First-principles data

When an O atom (bonded to 1 In and 3 Zn; 3.64 Å from the defect) at an O vacancy (charge +2; the missing O was bonded to 2 Ga and 1 Zn; nearest metals Zn at 1.7 Å, Ga at 2.6 Å, Ga at 2.8 Å, Ga at 3.6 Å and Ga at 3.7 Å) in InGaZnO4 in a low-density amorphous state at 5.24 g/cm³ is calculated with HSE06 on r2SCAN geometries (remark: such values missed their lab check; a learned potential made the glass; includes a lasting rearrangement of the glass), the quadrupole coupling C_Q of ¹⁷O is 1.59 MHz.